Computed values

Crystal & Symmetry & Case & Functional & Remark & Result \\
\hline
MgZn7Se8 & F-43m & La on Mg's site, an ordered alloy & HSE06 + a hydrogenic model with r²SCAN's band mass & less sure for a partly filled d or f shell; the host's gap may be too narrow; this method missed its lab check & trap level E$_{t}$ − E$_{v}$ (+1/0) 2.47 eV; trap depth E$_{c}$ − E$_{t}$ (+1/0) 0.02 eV \\
a-SiO$_{2}$ slab with 4.1 surface OH per nm² & - & reaction O-[C4H12NSi]* + MoO2Cl2 → O-MoOCl2(O[C4H12NSi])* at a full inhibitor layer of bis(dimethylamino)dimethylsilane (bound by SiMe2(NMe2)2 + H* → SiC4H12N* + C2H7N; 2.1 per nm²), in-plane cell area 1.45 nm², pressure of the gas 10 Pa & transition-state theory on r²SCAN+rVV10 & not checked against measurements; one patch of a glass that a learned potential made; the product can fall back, so it assumes a further step that takes 1 s; the slab has a lower form; with estimated vibrations & lg(r$_{net}$ / s⁻¹) per site, competing pathways excluded, T = 250 °C -11.5; lg(r$_{net}$ / s⁻¹) per site, competing pathways excluded, T = 400 °C -11.1; lg(r$_{net}$ / s⁻¹) per site, competing pathways excluded, T = 550 °C -11.6 \\